DFT results

Formula; Case; Functional; Remark; Result
amorphous phase of In-Ga-Zn-O with 1:4:1 cation stoichiometry; In atom (bonded to 4 O at 2.00 to 2.09 Å), defect-free, quenched sample 6; HSE06 on r²SCAN geometries; "such values missed their lab check, which had only other elements; a learned potential made the glass"; quadrupole coupling C_Q of ¹¹⁵In 198 MHz
amorphous indium gallium oxide with an atomic In:Ga ratio of 2:1; "In atom (with a share of the trapped electrons; neighbours O at 2.16, 2.25, 2.25 and 2.27 Å; nearest metal In at 2.86 Å; 1.89 Å from the defect) at an O vacancy holding one H (charge -1; as H on metal; the missing O was bonded to 3 In and 1 Ga; nearest metals In at 1.9 Å, Ga at 2.1 Å, In at 2.1 Å, In at 2.6 Å and In at 3.3 Å)"; HSE06 on r²SCAN geometries; "such values missed their lab check, which had only other elements; a learned potential made the glass; the structure isn't a minimum in HSE06; it may ionize in a larger cell; metals trap two of the electrons, and in HSE06 such forms are almost never as stable as charge +1"; "quadrupole coupling C_Q of ¹¹⁵In 140 MHz; field-gradient asymmetry η 0.72"
amorphous indium zinc oxide with an atomic In:Zn ratio of 2:1; "In atom (bonded to 5 O; 3.16 Å from the defect) at interstitial H (charge +1; as a hydroxyl; nearest metals Zn at 2.3 Å, In at 2.6 Å, In at 2.7 Å, In at 2.8 Å and In at 3.0 Å)"; r²SCAN; "such values missed their lab check, which had only other elements; a learned potential made the glass"; "quadrupole coupling C_Q of ¹¹⁵In 181 MHz; field-gradient asymmetry η 0.52"
amorphous indium zinc oxide with an atomic In:Zn ratio of 5:1; "In atom (bonded to 5 O; 3.89 Å from the defect) at an O vacancy (charge +2; the missing O was bonded to 3 In; nearest metals In at 2.3 Å, In at 2.5 Å, In at 3.2 Å, In at 3.6 Å and In at 3.7 Å)"; HSE06 on r²SCAN geometries; "such values missed their lab check, which had only other elements; a learned potential made the glass; includes a lasting rearrangement of the glass"; quadrupole coupling C_Q of ¹¹⁵In 208 MHz